PBEsol run on CdGeTeO6 (P312, #149), F_O defect, 1/18 substitution finished: ΔE_sub = -0.1 eV
PET-OMat-S+D3(BJ) (machine-learned potential) run on PtSn3S6Se2 (P3m1, #156), As_Se defect (next to 3 Pt), 1/6 substitution finished: ΔE_sub = 0.7 eV
r²SCAN+SOC run on intermetallic Ti3Nb13 (Amm2, #38), Mo_Ti defect (next to 12 Nb and 2 Ti), 1/6 substitution (remark: doubtful: it includes the strain energy of another functional's geometry) finished: ΔE_sub = -0.4 eV
r²SCAN+SOC run on Ag2CdGeS4 (Pna21), Ga substituting for Cd, 1 in 4 finished: ΔE_sub = 1.0 eV
PBEsol run on alpha-quartz germanium dioxide, P_Ge defect, 1/9 substitution finished: ΔE_sub = -0.2 eV
MACE-MPA-0 (machine-learned potential) run on intermetallic Pt7Ag5 (P2/m, #10), Zn_Ag defect (next to 5 Ag and 7 Pt), 1/10 substitution finished: ΔE_sub = -1.0 eV
MS1 run on ordered Hf0.5Zr0.5S0.75Se1.25 (Pm, #6), Ti_Zr defect (next to 1 S and 5 Se), 1/4 substitution (remark: doubtful: it includes the strain energy of another functional's geometry) finished: ΔE_sub = 0.8 eV
r²SCAN+D3(BJ)+SOC run on ordered Ga0.125Al0.875As (Amm2, #38), Hg_Al defect (site 4 of 4), 1/21 substitution (remark: doubtful: it includes the strain energy of another functional's geometry) finished: ΔE_sub = 2.1 eV
PBEsol run on copper selenophosphate (Cu3PSe4) (Pmn21, #31), Sn_Se defect (site 2 of 3), 1/16 substitution finished: ΔE_sub = 1.3 eV
AM05 run on intermetallic VIr2Co (P4/mmm, #123), Nb_V defect, 1/8 substitution (remark: doubtful: it includes the strain energy of another functional's geometry) finished: ΔE_sub = -0.1 eV
LDA run on calcium thallium iodide CaTlI3, Pb_Tl defect in a sheet, 1/6 substitution (remark: doubtful: it includes the strain energy of another functional's geometry) finished: ΔE_sub = 1.5 eV
r²SCAN+rVV10 run on TaRh4Al5 (P4/mmm), Ge substituting for Al (site 1 of 3), 1 in 20 finished: ΔE_sub = 1.9 eV
HSE06 run on SC16 gallium arsenide (Pa-3, #205), Bi_As defect, 1/16 substitution (remark: doubtful: it includes the strain energy of another functional's geometry) finished: ΔE_sub = 1.1 eV
r2SCAN run on intermetallic Pt5InBi (P4/mmm, #123), Sn_Bi defect, 1/4 substitution finished: ΔE_sub = -1.1 eV
TPSS run on CaVB4 (P6/mmm), Ti substituting for V, 1 in 4 (remark: doubtful: it includes the strain energy of another functional's geometry) finished: ΔE_sub = -0.8 eV
GAM run on L12 Ni3Ge, Re_Ni defect, 1/24 substitution finished: ΔE_sub = 1.8 eV
PBEsol run on cesium magnesium iodide (CsMgI3) (P63/mmc, #194), Te_I defect, 1/18 substitution finished: ΔE_sub = 2.3 eV
r2SCAN run on Y2Pd4CuGa3 (C222), Ag substituting for Pd (site 2 of 3), 1 in 12 finished: ΔE_sub = 1.3 eV
r2SCAN run on KBe2BO3F2 (R32), Rb substituting for K, 1 in 4 finished: ΔE_sub = 0.0 eV
PET-OMat-S (machine-learned potential) run on intermetallic LaNiBi (P63/mmc, #194), Pb_Bi defect, 1/12 substitution finished: ΔE_sub = 0.6 eV
HSE06 run on tetragonal SiS2 (I-42d), Sn substituting for Si, 1 in 16 finished: ΔE_sub = 1.0 eV
PBEsol run on MgCdZn2O4 (Pmm2), Hg substituting for Zn, 1 in 8 finished: ΔE_sub = 2.5 eV
AM05 run on YCuSi (P63/mmc), La substituting for Y, 1 in 8 (remark: doubtful: it includes the strain energy of another functional's geometry) finished: ΔE_sub = 0.4 eV
LDA run on In3Ga3P2As4 (P3m1), Si substituting for In (next to 4 P), 1 in 9 (remark: doubtful: it includes the strain energy of another functional's geometry) finished: ΔE_sub = 0.7 eV